* clean Ir(111) surface, I atom (bonded to 3 Ir of the surface; one of 2 alike) of reacted TiI4 (split into I2Ti (on Ir) and 2 × I (on Ir)), adsorbate coverage of 0.98 per nm²: r2SCAN+rVV10 (remark: other products may be lower) shortest bond length I-Ir (to the surface) 2.72 Å, longest bond length I-Ir (to the surface) 2.75 Å, height above the adsorbate-free surface's top heavy atom 2.3 Å